formula  symmetry  system  method  E$_{form}$ [eV]
Ti$_{4}$Sr$_{3}$BaO$_{12}$  No. 123  neutral oxygen vacancy, 2h site at (0.5, 0.5, 0.25), O-rich conditions  r2SCAN  4.7
Ti$_{4}$SiC$_{2}$  No. 63  neutral carbon vacancy, C-rich growth conditions  r2SCAN  2.5
CdZn3S4  P-43m  neutral S vacancy, S-rich  r2SCAN  3.5
Ni2HfSb  P63/mmc  neutral Ni vacancy, Ni-rich  r2SCAN  0.7